DFT results

reaction N2H4* + Br* → NH2NH* + HBr* on Mo(110) precovered with 5.3 Br per nm², in-plane cell area 1.12 nm² by harmonic transition-state theory on optB88-vdW//rev-vdW-DF2 (remark: the same calculation in rev-vdW-DF2 missed its lab check on clean surfaces' barriers; the layer rearranges into a higher form than its reference, and a lower one may exist) => log10 of the backward rate constant in s⁻¹ (300 °C, per site at unit coverages) 6.6
3C-SiC (space group F-43m), V(Si)–V(C) center, 3C polytype, charge 0, spin 1, about C3v symmetry, nucleus: Si with 4 C at 1.88 to 1.89 Å, 4.67 Å from the atom with the most spin, mean of 6 alike by DD-PBE0 on HSE06 geometries => net spin on the atom (in its Voronoi cell) 0.005 electrons
AbA-CaC-stacked bilayer of Janus H-WSTe (Te-W-S, bottom to top) on MoSe2, sites labeled bottom to top, uppercase for anions and lowercase for cations, strained to the same lattice parameter by r²SCAN+rVV10 (remark: not checked against measurements) => energy relative to AbA BcB stacking -8.06 meV per unit cell, interlayer spacing between the facing atomic planes 3.448 Å, electrostatic potential step (vacuum above minus below) -1286.1 mV, interlayer shear mode of rigid layers 15.5 cm-1, interlayer breathing mode of rigid layers 26.2 cm-1, electron transfer from the lower layer to the upper -6.05 ×10¹² cm⁻²
Al at the coincidence interface of Mo(110) with O-terminated α-quartz SiO2(0001), one solute atom per 1.19 nm², matched at 17:6 surface cells, rotated by 4.7°, SiO2 strained by -0.9% and -4.3% by DFT (PBEsol) (remark: not checked against measurements; an idealized interface, with no sites tried inside the SiO2; the partner has distorted) => segregation energy from a substitutional site in bulk Mo (negative if bound) (most stable site) -0.67 eV
Ir(CO)2(ads) → Ir(CO)(ads) + CO(ads) on Ir(111) by optB88-vdW//rev-vdW-DF2 (remark: the same calculation in rev-vdW-DF2 missed its lab check) => activation barrier from the adsorbed reactant 0.30 eV
Co solute at the (11-21)[1-100] STGB in hcp Ru, solute in place of Ru, solute density per area 1.19 nm⁻² by r²SCAN + Landauer transport (remark: this method missed its lab check on pure metals' clean boundaries; what a magnetic solute adds depends strongly on the functional; the functionals differ on the solute's moment; may not be converged) => specific resistance added to the clean boundary's 0.035 fΩ m², specific resistance 0.431 fΩ m², mean electron reflection probability 40.3 %, Landauer conductance per area 0.9345 ×10¹⁵ S/m²
C6H7NO6²⁻ anion in an aqueous medium, singlet, protonated at amine N; ligand, in any protonation state: nitrilotriacetate by ωB97M-V/SMD//B3LYP-D4 with no outer waters => intrinsic atomic orbital charge on the most negative donor atom -0.76 e, intrinsic atomic orbital charge on the most positive H 0.349 e
gas-phase dissociation Hf(EtCp)(NMe2)2⁺ (rearranged) → Hf(NMe2)2 + EtCp⁺ by ωB97M-V//ωB97X-D3(BJ) (remark: not checked against measurements; a ground state's spin is unsure) => dissociation energy at 0 K 7.23 eV
TiCl3(AsH3)⁻ formation by electron attachment to gas-phase TiCl4(AsH3) with loss of a neutral chlorine atom by ωB97M-V//ωB97X-D3(BJ) (remark: not checked against measurements; far from the other functionals) => thermochemical threshold energy at 0 K 1.04 eV
ZrO2 (polar orthorhombic Pca2₁) doped with Gd on 6.25% of the cation sublattice and charge-balanced by vacancies on 1.56% of O sites, film orientation (001), +1% biaxial strain, single quasi-random Zr30Gd2O63 supercell, lowest unconstrained path located for switching 32 formula units by HSE06 on r²SCAN+rVV10 geometries (remark: 4f levels left out) => calculated band gap (at the transition state) 5.5 eV
gas-phase reaction [Zr(OH)4]2 → 2 Zr(OH)4 by ωB97M(2)//PBE0-D3(BJ) (remark: not checked against measurements) => dissociation enthalpy at 298 K 141.5 kJ/mol
non-crystalline SiO2 layer over a non-crystalline InGaZnO4 underlayer, Zn atom (bonded to 1 H at 1.90 Å and 3 O at 1.91 to 1.99 Å; bonded to the added H; 1.1 Å into the amorphous InGaZnO4 from the interface) at an O vacancy with added H (charge +1; 0.4 Å into the amorphous SiO2 from the interface) in a stack by PBEsol ΔSCF on HSE06 geometries (remark: atoms' shifts narrowly missed their lab check; one small model of the interface) => core-level Zn 2p binding-energy shift (relative to the mean line inside the amorphous InGaZnO4 without the defect) 0.59 eV, initial-state part of the Zn 2p shift (relative to the mean line inside the amorphous InGaZnO4 without the defect) 0.62 eV, final-state (screening) part of the Zn 2p shift (relative to the mean line inside the amorphous InGaZnO4 without the defect) -0.03 eV
cation–anion codoped Pca2₁ Hf0.5Zr0.5O2 (Ta on 3.12% of cation sites, N on 1.56% of anion sites), all stresses relaxed to zero, one SQS model Zr16Hf15TaO63N, homogeneous (not domain-wall) switching with polar and spacer layers swapped by r2SCAN meta-GGA (remark: the same calculation in r2SCAN+rVV10 missed its lab check; another path to the same state is lower; real films switch at far lower fields) => intrinsic coercive field from the path's steepest slope (forward) 12.4 MV/cm, intrinsic coercive field from the path's steepest slope (backward) 12.0 MV/cm
Si2CN4 (space group Aea2), F(N) center, at the 8b Wyckoff position with 1 C nearest neighbours, average distance 1.21 Å by r²SCAN with HSE06 band edges (remark: a further charge may be stable) => only stable charge 0.00 e
SiH3Cl on Si-terminated TiSi(210) (b < c < a setting) by rev-vdW-DF2 (remark: this method missed its lab check on binding energies) => harmonic free energy of adsorption at 10 Pa (200 °C) -0.19 eV, harmonic free energy of adsorption at 10 Pa (300 °C) 0.07 eV, harmonic free energy of adsorption at 10 Pa (400 °C) 0.33 eV
the gas-phase dissociative ionization e⁻ + Mo(acac)2 → Mo(acac) + acac⁺ (rearranged) + 2 e⁻, acac: acetylacetonato by PBE0-D3(BJ)//ωB97X-D3(BJ) (remark: not checked against measurements; a ground state's spin is unsure) => thermochemical threshold energy at 0 K 13.83 eV
an adlayer of Cp on Ni/Si-terminated NiSi(010) (axes b < a < c), 1.73 nm² cell by optB88-vdW//rev-vdW-DF2 (remark: not checked against measurements) => mean formation energy per adsorbate (4.0 per nm², against CH4(g) and H2(g)) 5.17 eV
the gas-phase ion-pair formation e⁻ + LiI → Li⁺ + I⁻ + e⁻ by ωB97M-V//ωB97X-D3(BJ) (remark: not checked against measurements) => thermochemical threshold energy at 0 K 5.92 eV
non-crystalline In–Ga–Zn oxide with [In]:[Ga]:[Zn] = 2:1:1, O atom (bonded to 2 In and 1 Ga; 2.56 Å from the defect) at interstitial H (charge +1; as a hydroxyl; nearest metals In at 2.7 Å, In at 2.7 Å, In at 2.8 Å, In at 3.2 Å and Ga at 3.4 Å) by HSE06 on r²SCAN geometries (remark: such values missed their lab check; a learned potential made the glass) => quadrupole coupling C_Q of ¹⁷O 5.34 MHz
CoAl (space group Pm-3m), substrate-free layer, 1.2 nm thick, parallel to the (110) plane, 6 atomic planes, ordered array of 8.9 F adatoms per nm² on the upper surface, at 300 K, current flow in the [001] direction, resolved by projecting onto atom-centered spheres by DFT (PBEsol) => share of the ballistic conductance (on the adsorbed F) 0.9 %, share of the ballistic conductance (layer 1 from the top, Al/Co) 20.4 %, share of the ballistic conductance (layer 2 from the top, Al/Co) 16.1 %, share of the ballistic conductance (layer 3 from the top, Al/Co) 10.1 %, share of the ballistic conductance (layer 4 from the top, Al/Co) 10.2 %, share of the ballistic conductance (layer 5 from the top, Al/Co) 14.2 %
dissociation of SbH2(NH2) into SbH(NH2) and H in the gas phase by CCSD(T)//ωB97X-D3(BJ) (remark: not checked against measurements) => bond dissociation energy at 0 K 2.70 eV
wurtzite GaN (space group P63mc), Be migration by the interstitial mechanism, path: the lowest for long-range travel within one plane, charge +2 by DFT (PBEsol) (remark: not checked against measurements) => migration barrier 0.76 eV
adsorbed MoNCl on β-phase Mo2N(001) with a mixed Mo–N termination by rev-vdW-DF2 (remark: this method missed its lab check) => formation energy (against Mo(s), HCl(g), NH3(g) and H2(g)) -1.24 eV
Cu (space group Fm-3m), (111) cleavage through a layer of substitutional Ta on Cu sites, tantalum sheet concentration 4.52/nm², equivalent to 1 in every 4 primitive planar cells, neutral supercell, split at an interlayer distance of 2.06 Å and then relaxed, Ta on the exposed face by r2SCAN meta-GGA => Bader charge of Ta 0.98 e, shortest Ta-Cu distance 2.531 Å, height of Ta above the outermost host atom 0.15 Å